Computed values

[r²SCAN] HfTiO4 (hafnium titanate) (No. 51), (1 0 0) surface plane, 7.8 Å film: mean nearest-neighbour (NN) spacing = 1.918 Å, film thickness measured between the outermost atomic centers = 6.405 Å, shortest interatomic distance = 1.797 Å
[LDA] LaCd, (110) film, about 11 Å thick, with Hg for the outermost Cd: DOS near EF (about ±0.2 eV) = 1.143 states/eV per atom
[GGA-PBE] CdInAlO4 (No. 160), (11-20) surface plane, 8.4 Å film: E_surf = 0.76 J/m^2
[LDA] BAl3N4 (P-43m), Hg substituting for B, 1 in 4 (remark: doubtful): total magnetization of the cell = 0.479 μB, maximum atom-resolved spin moment = 0.025 μB
[GGA-PBEsol] Na3AuO (No. 221): lattice constant a = 4.548 Å, density = 4.976 g/cc, mean nearest-neighbour (NN) spacing = 2.463 Å, average bond length from Na to its 2 closest atoms = 2.274 Å
[GGA-PBE] body-centered cubic elemental potassium, (1 1 1) surface plane, 21.2 Å film: work function = 2.20 eV; vs expt.: K (bcc, Im-3m): work function 2.3 eV (polycrystal, photoelectric)
[GGA-PBE] hexagonal magnesium diboride, gallium at the magnesium position (Ga(Mg)), 1 in 8: lattice constant a = 3.074 Å, c = 3.493 Å, average bond length at the dopant site (12 nearest neighbors) = 2.487 Å, change in average atomic volume = -0.673 %
[PET-OMAD-S (machine-learned potential)] ZrSi2 (zirconium disilicide) (No. 63), (0 0 1) surface plane, 9.2 Å film: E_surf = 1.72 J/m^2
[GGA-PBEsol] WMoAl10 (No. 149), zinc at the aluminum position (Zn(Al)) (site 1 of 5), 3.33% Zn: DOS near EF (about ±0.4 eV) = 0.208 states/eV per atom
[r²SCAN] GeSi3 (Pmc21): calculated band-gap energy = 0.44 eV
[PET-OMat-S (machine-learned potential)] Fe4Ni (I4/m), (110) surface, 4.4 Å film: E_surf = 2.56 J/m^2
[r²SCAN] MnCo (Pm-3m), (110) surface, 6.0 Å film: magnetic moment = 2.50 μB/atom
[r²SCAN] HgMg4ZnS4Se2 (No. 8): density = 3.779 g/cc, mean nearest-neighbour (NN) spacing = 2.450 Å, lattice constant a = 21.25 Å, lattice parameter b = 4.066 Å, c = 6.604 Å, lattice parameter β (conventional cell) = 90.11 degrees
[GGA-PBEsol] Cu, (111) film, about 10 Å thick, with Ni for the outermost Cu: mean nearest-neighbour (NN) spacing = 2.479 Å, distance between the outermost atomic planes = 8.125 Å, substituent–host nearest-neighbor distance in the film = 2.468 Å
[PBEsol+D3(BJ)] wurtzite cadmium(II) telluride (No. 186), (10-10) surface plane, 12.1 Å film: ionization energy = 5.36 eV; vs expt.: CdTe (F-43m): ionisation energy 5.7 eV
[r²SCAN] MoSSe (No. 187), arsenic at the selenium position (As(Se)), 1 in 8 (remark: doubtful: it includes the strain energy of another functional's geometry): substitutional energy = 1.66 eV
[GGA-PBE] MgMnGe (P4/nmm), (100) surface, 5.8 Å film: magnetic moment = 0.91 μB/atom
[GGA-PBEsol] TiMoN (No. 109), (1 1 0) surface plane, 4.4 Å film: work function = 3.71 eV
[GGA-PBEsol] Ba2Cl3F (No. 26): isotropic shear modulus μ (Hill approximation) = 10.74 GPa, aggregate Young's modulus Y (VRH) = 29.32 GPa, maximum zone-centre vibrational frequency of the computational cell = 226.9 1/cm, enthalpy of mixing ΔH_mix from the Pnma end members BaF2 and BaCl2 = 8.950 meV/atom, ν (Hill average) = 0.365, speed of sound (longitudinal, polycrystalline) = 3.398 km/s
[HSE06@PBE] In3Al2As5 (No. 44), (1 0 0) surface plane, 6.3 Å film: ionization energy = 5.49 eV
[GGA-PBEsol] PtAsBr (P3m1), sheet, 3 layers (remark: doubtful): electron affinity (EA) = 3.97 eV
[LDA] W3SeS5, nanosheet: calculated band-gap energy = 1.89 eV
[r2SCAN+rVV10] BN (boron nitride) (No. 187), nanosheet, 4 layers (remark: doubtful): electron affinity (EA) = 1.22 eV; vs expt.: BN (cubic, F-43m): electron affinity -0.3 eV
[r2SCAN+rVV10] Sn3Ge5CSi3 (P3m1), Al substituting for Ge (site 5 of 5), 6.67% Al: DOS near EF (about ±0.4 eV) = 0.092 states/eV per atom
[GGA-PBE] YNi2B2C (yttrium nickel borocarbide) (No. 139): lattice constant a = 3.544 Å, c = 10.41 Å, density = 6.094 g/cc, mean nearest-neighbour (NN) spacing = 1.862 Å, shortest interatomic distance = 1.495 Å; vs expt.: a = 3.529, c = 10.538 Å (300 K)
[GGA-PBE] Pd4SiGe3 (R3) (remark: doubtful: the average over energy may be far from the value at the Fermi level itself, and can even change the other way): DOS near EF (about ±0.4 eV) = 0.377 states/eV per atom
[r2SCAN+rVV10] 3R-tungsten(IV) sulfide (No. 160), nanosheet, 3 layers: calculated lowest direct bandgap = 1.859 eV; vs expt.: bulk WS2 (3R, R3m): smallest direct gap 2.06 eV (77 K, A exciton transition energy, exciton binding not added)
[GGA-PBE] NbFeZn2 (No. 123), (1 1 0) surface plane, 7.7 Å film: DOS near EF (about ±0.2 eV) = 0.643 states/eV per atom, spin polarization ratio near the Fermi energy = -19.03 %, maximum atom-resolved spin moment = 2.456 μB
[GGA-PBE] reidite (zirconium(IV) silicate), neutral vacant silicon site (Va(Si)), 24-atom cell: average outward breathing displacement of the defect's nearest neighbours = 0.217 Å, maximum host-atom displacement Δr_max = 0.226 Å
[WC] AgCuCd (No. 74): calculated band-gap energy = 0.00 eV
[GGA-PBEsol] HfTiZr2O8 (No. 21), neutral native titanium interstitial (Ti(i)), 36-atom cell, from the pure elements: formation energy = 0.98 eV
[GGA-PBE] In2BAs3 (No. 156): DOS near EF (about ±0.2 eV) = 0.068 states/eV per atom